| Crystal | Symmetry | Theory | Result |
|---|---|---|---|
| RbHSeO₄ | P1 | r2SCAN + spin-orbit coupling | valence spin splitting 0.00 meV; conduction spin splitting 0.00 meV |
| RbLiTiO₃ | Cmcm | r2SCAN meta-GGA | hole mass (along c) 0.95 m_e; hole mass (along a) 5.9 m_e; hole mass (along b) 6.0 m_e |
| Ta2NbSb | P42/mmc | r2SCAN meta-GGA | volume 18.3 Å³/atom |
| AgAuCr2Se4 | P-6m2 | r2SCAN meta-GGA | energy above hull 10 meV/atom; cohesive energy 3.49 eV/atom; density 6.64 g/cm³; formation energy with spin-orbit coupling -0.556 eV/atom |